Computed values

PBEsol (partly with r2SCAN force constants) + T-matrix and Boltzmann transport gives Zr on Si's site in 4H-SiC (P63mc) (4H polytype, quasi-cubic (k) Si site, neutral, 1e20 defects/cm³, averaged over directions) (remark: the same calculation in r2SCAN missed its lab check; from a small supercell, whose images affect the defect strongly) a κ_lat at 300 K with the defects modeled as pure mass disorder of 189 W/m-K and a lattice thermal conductivity κ_L at 300 K including only the force-constant perturbation of the defect of 217 W/m-K.